According to HSE06+D3(BJ), the oxygen vacancy near the interface between amorphous Al2O3 and SnO(001) (interface 2, 2.8 Å into SnO, 4×Sn coordination) (remark: one site in one model; one charge is only metastable; this method missed its lab check) has a position of the vertical +1 → 0 level above the top of the valence band of SnO of 0.44 eV, an energy gained by relaxing the defect in charge state 0 from the geometry of charge state +1 of 0.44 eV, a position of the vertical 0 → +1 level above the top of the valence band of SnO of -0.36 eV, an energy gained by relaxing the defect in charge state +1 from the geometry of charge state 0 of 0.36 eV and a total mass-weighted displacement, +1/0 of 4.2 amu^½ Å.